DFT results

According to r2SCAN+rVV10, SiH3(NMe2) adsorbed on α-cristobalite SiO2(101) with 4.9 Cl per nm² (coverage 0.61 per nm², intact) has a substrate deformation energy E<sub>def</sub>,sub of 0.00 eV, a deformation energy of the adsorbate of 0.01 eV, an interaction energy of the strained adsorbate and surface in the distortion/interaction analysis of -0.37 eV and a ΔE<sub>c</sub>,nl on adsorption (nonlocal dispersion term) of -0.25 eV.
According to r2SCAN+rVV10, RuCp2 adsorbed on hydroxylated MgO(111), with 13.1 bridging OH per nm² (coverage 1.09 per nm², intact) has a substrate deformation energy E<sub>def</sub>,sub of 0.06 eV, a deformation energy of the adsorbate of 0.00 eV, an interaction energy of the strained adsorbate and surface in the distortion/interaction analysis of -0.67 eV and a ΔE<sub>c</sub>,nl on adsorption (nonlocal dispersion term) of -0.42 eV.
According to r2SCAN+rVV10, NMe3 adsorbed on Si(111), with one H on each top Si atom (coverage 0.87 per nm², intact) has a substrate deformation energy E<sub>def</sub>,sub of 0.01 eV, a deformation energy of the adsorbate of 0.00 eV, an interaction energy of the strained adsorbate and surface in the distortion/interaction analysis of -0.31 eV and a ΔE<sub>c</sub>,nl on adsorption (nonlocal dispersion term) of -0.21 eV.
According to r2SCAN+rVV10, EtOH adsorbed on a free monolayer of MoSe2 (coverage 0.66 per nm², intact) has a substrate deformation energy E<sub>def</sub>,sub of 0.00 eV, a deformation energy of the adsorbate of 0.00 eV, an interaction energy of the strained adsorbate and surface in the distortion/interaction analysis of -0.29 eV and a ΔE<sub>c</sub>,nl on adsorption (nonlocal dispersion term) of -0.19 eV.
According to r2SCAN+rVV10, GaMe3 adsorbed on 4H-SiC(000-1), with one H on each top C atom (coverage 1.02 per nm², intact) has a substrate deformation energy E<sub>def</sub>,sub of 0.00 eV, a deformation energy of the adsorbate of 0.01 eV, an interaction energy of the strained adsorbate and surface in the distortion/interaction analysis of -0.46 eV and a ΔE<sub>c</sub>,nl on adsorption (nonlocal dispersion term) of -0.32 eV.
At the r2SCAN+rVV10 level, SiMe3Cl adsorbed on fluorinated monoclinic ZrO2(001), with 7.5 bridging F per nm² (coverage 0.93 per nm², intact) (remark: at best metastable, as a reacted form is lower in r2SCAN+rVV10) shows a substrate deformation energy E<sub>def</sub>,sub of 0.12 eV, a deformation energy of the adsorbate of 0.04 eV, an interaction energy of the strained adsorbate and surface in the distortion/interaction analysis of -0.96 eV and a ΔE<sub>c</sub>,nl on adsorption (nonlocal dispersion term) of -0.37 eV.
At the r2SCAN+rVV10 level, ZrCl<sub>4</sub> on the fluorinated rutile GeO<sub>2</sub>(110) surface carrying 5.6 terminal and 5.6 bridging F atoms per nm² (coverage 0.93 per nm², intact) shows a substrate deformation energy E<sub>def</sub>,sub of 0.06 eV, a deformation energy of the adsorbate of 0.31 eV, an interaction energy of the strained adsorbate and surface in the distortion/interaction analysis of -0.97 eV, a ΔE<sub>c</sub>,nl on adsorption (nonlocal dispersion term) of -0.40 eV, a ZPE change on adsorption of 0.02 eV and a highest harmonic ν̃ of the adsorbate of 413 cm^-1.
At the r2SCAN+rVV10 level, acetic acid adsorbed on fluorinated bixbyite Y2O3(111), with 9.3 F per nm² (coverage 0.52 per nm², intact) (remark: one of several forms of this termination; at best metastable, as a reacted form is lower in r2SCAN+rVV10) shows a substrate deformation energy E<sub>def</sub>,sub of 0.21 eV, a deformation energy of the adsorbate of 0.11 eV, an interaction energy of the strained adsorbate and surface in the distortion/interaction analysis of -1.53 eV and a ΔE<sub>c</sub>,nl on adsorption (nonlocal dispersion term) of -0.18 eV.
At the r2SCAN+rVV10 level, WCl<sub>5</sub> adsorbate on the clean (0001) surface of titanium (coverage 0.84 per nm², intact) (remark: the slab's magnetism is unchecked; the slab's magnetism is probably much exaggerated; at best metastable, as a reacted form is lower in r2SCAN+rVV10) shows a substrate deformation energy E<sub>def</sub>,sub of 0.51 eV, a deformation energy of the adsorbate of 3.34 eV, an interaction energy of the strained adsorbate and surface in the distortion/interaction analysis of -11.87 eV, a ΔE<sub>c</sub>,nl on adsorption (nonlocal dispersion term) of -0.77 eV, a ZPE change on adsorption of 0.02 eV and a highest harmonic ν̃ of the adsorbate of 315 cm^-1.
At the r2SCAN+rVV10 level, MoF<sub>6</sub> adsorption on clean P6_3mc ZnO(10-10) (coverage 0.75 per nm², intact) (remark: at best metastable, as a reacted form is lower in r2SCAN+rVV10; a bond of the surface opens) shows a substrate deformation energy E<sub>def</sub>,sub of 2.87 eV, a deformation energy of the adsorbate of 3.86 eV, an interaction energy of the strained adsorbate and surface in the distortion/interaction analysis of -9.07 eV and a ΔE<sub>c</sub>,nl on adsorption (nonlocal dispersion term) of -0.42 eV.
At the r2SCAN+rVV10 level, aniline adsorbed on hydroxylated tetragonal SrTiO3(001), SrO-ended, with 3.3 OH that bridge two Sr and 3.3 lattice OH per nm² (coverage 0.83 per nm², intact) (remark: the real surface's reconstruction is left out; the surface is metastable, as it has a lower form; a bond of the surface opens) shows a substrate deformation energy E<sub>def</sub>,sub of 0.35 eV, a deformation energy of the adsorbate of 0.07 eV, an interaction energy of the strained adsorbate and surface in the distortion/interaction analysis of -1.55 eV and a ΔE<sub>c</sub>,nl on adsorption (nonlocal dispersion term) of -0.48 eV.
At the r2SCAN+rVV10 level, SiMe4 adsorbed on hydroxylated β-Ga2O3(010), with 5.8 terminal OH and 5.8 bridging OH per nm² (coverage 0.73 per nm², intact) shows a substrate deformation energy E<sub>def</sub>,sub of 0.01 eV, a deformation energy of the adsorbate of 0.03 eV, an interaction energy of the strained adsorbate and surface in the distortion/interaction analysis of -0.56 eV and a ΔE<sub>c</sub>,nl on adsorption (nonlocal dispersion term) of -0.35 eV.
At the r2SCAN+rVV10 level, MeOH adsorbed on GaAs(110), with one OH on each top Ga and one H on each top As (coverage 0.74 per nm², intact) (remark: the surface is metastable, as it has a lower form) shows a substrate deformation energy E<sub>def</sub>,sub of 0.07 eV, a deformation energy of the adsorbate of 0.02 eV, an interaction energy of the strained adsorbate and surface in the distortion/interaction analysis of -0.86 eV, a ΔE<sub>c</sub>,nl on adsorption (nonlocal dispersion term) of -0.14 eV, a ZPE change on adsorption of 0.05 eV and a highest harmonic ν̃ of the adsorbate of 3268 cm^-1.
At the r2SCAN+rVV10 level, TMSDMA on bare TaC(100) (coverage 0.78 per nm², intact) shows a substrate deformation energy E<sub>def</sub>,sub of 0.13 eV, a deformation energy of the adsorbate of 0.37 eV, an interaction energy of the strained adsorbate and surface in the distortion/interaction analysis of -1.82 eV and a ΔE<sub>c</sub>,nl on adsorption (nonlocal dispersion term) of -0.72 eV.
According to r2SCAN+rVV10, EtSH adsorbed on Ge(111), with one Cl on each top Ge atom (coverage 0.80 per nm², intact) has a substrate deformation energy E<sub>def</sub>,sub of 0.00 eV, a deformation energy of the adsorbate of 0.00 eV, an interaction energy of the strained adsorbate and surface in the distortion/interaction analysis of -0.26 eV and a ΔE<sub>c</sub>,nl on adsorption (nonlocal dispersion term) of -0.17 eV.
According to r2SCAN+rVV10, SnCl<sub>4</sub> adsorbed on the clean m-HfO<sub>2</sub>(-111) surface (coverage 0.76 per nm², intact) has a substrate deformation energy E<sub>def</sub>,sub of 1.35 eV, a deformation energy of the adsorbate of 1.85 eV, an interaction energy of the strained adsorbate and surface in the distortion/interaction analysis of -6.05 eV, a ΔE<sub>c</sub>,nl on adsorption (nonlocal dispersion term) of -0.63 eV, a ZPE change on adsorption of 0.03 eV and a highest harmonic ν̃ of the adsorbate of 387 cm^-1.
At the r2SCAN+rVV10 level, iPrOH adsorbed on bare bixbyite In2O3(111) (coverage 0.56 per nm², intact) shows a substrate deformation energy E<sub>def</sub>,sub of 0.10 eV, a deformation energy of the adsorbate of 0.05 eV, an interaction energy of the strained adsorbate and surface in the distortion/interaction analysis of -1.48 eV and a ΔE<sub>c</sub>,nl on adsorption (nonlocal dispersion term) of -0.32 eV.
At the r2SCAN+rVV10 level, (1,5-cyclooctadiene)(ethylcyclopentadienyl)iridium adsorbed on bare Ir(111) (coverage 0.63 per nm², intact) (remark: partly dissociated, with a bond stretched by over 18%) shows a substrate deformation energy E<sub>def</sub>,sub of 0.36 eV, a deformation energy of the adsorbate of 5.05 eV, an interaction energy of the strained adsorbate and surface in the distortion/interaction analysis of -7.18 eV and a ΔE<sub>c</sub>,nl on adsorption (nonlocal dispersion term) of -1.33 eV.